Calculated properties

Ca on Ga's site next to Ca on Ga's site in wurtzite GaN (P63mc) (charge -1, spin 1/2, about Cs symmetry, nucleus: Ga with 4 N at 1.94 to 1.96 Å, 3.36 Å from the atom with the most spin) was studied in HSE06 (remark: the isotropic part lacks core polarization), where its ⁶⁹Ga isotropic hyperfine coupling equals -9.02 MHz and its ⁶⁹Ga anisotropic hyperfine parameter b (A∥ = a + 2b) equals 0.46 MHz.